Simulation summary

1. H-covered Pd(111) at a coverage of 11.4 H atoms/nm², starting from the clean surface, removal of one surface atom as Pd(g), 0.79 nm² cell: r2SCAN+rVV10 (remark: not checked against measurements; an upper bound; its electronic state is in doubt; r2SCAN+rVV10's magnetism here may be an artefact) minimum removal energy over the sites sampled, any ligands coming from the surface 5.60 eV
2. cod adsorbed on Al/Ir-terminated IrAl(110), cod: 1,5-cyclooctadiene: rev-vdW-DF2 d_min(C–Ir), adsorbate C to surface Ir 2.22 Å, maximum C–C bond distance in the adsorbate 1.54 Å